{"formula": "BiInS3", "sg": "R3m", "xc": "DFT (LDA)", "effective mass of electrons [m_0]": 0.25}
{"formula": "Chevrel-phase Mo3Te4", "case": "-1.6% equibiaxial strain in (11-20)", "xc": "DFT-r2SCAN", "energy relative to the unstrained structure [meV/atom]": 2.327, "⟨σ_∥⟩ (tension positive) [GPa]": -0.954}
{"formula": "Zr5SSe5Te4", "sg": "P3m1", "xc": "HSE06+D3(BJ)", "near-Fermi-level density of states (DOS, window half-width ≈ 0.4 eV) [states/eV per atom]": 0.173}
{"formula": "MgCdHg2S4", "sg": "R3m", "xc": "PET-MAD-S 1.6+D3(BJ) (machine-learned potential)", "C44 [GPa]": 11.86, "isotropic Poisson ratio (VRH)": 0.393, "longitudinal sound speed in the polycrystalline material [km/s]": 3.703, "transverse sound velocity v_t of the polycrystalline aggregate [km/s]": 1.554, "Debye temperature from elastic constants [K]": 179.8}
{"formula": "MgZnGe", "sg": "P63/mmc", "xc": "DFT-r2SCAN", "cell volume per atom [Å3/atom]": 19}
{"formula": "BaSr2Ti3O9", "sg": "P4/mmm", "case": "+1% (100) biaxial strain, out-of-plane dimension fixed", "xc": "DFT-r2SCAN", "energy relative to the unstrained structure [meV/atom]": 2.906, "⟨σ_∥⟩ (tension positive) [GPa]": 4.189}
{"formula": "Pt7NiGe4", "sg": "C2/m", "case": "at the lattice parameters of Co7NiGe4", "xc": "HSE03", "near-Fermi-level density of states (DOS, window half-width ≈ 0.4 eV) [states/eV per atom]": 0.351}
{"formula": "6R-tantalum(IV) sulfide", "sg": "R3m", "case": "applied [11-20]–[0001] shear of +3.6%", "xc": "r²SCAN+D3(BJ)", "calculated band gap [eV]": 0.0}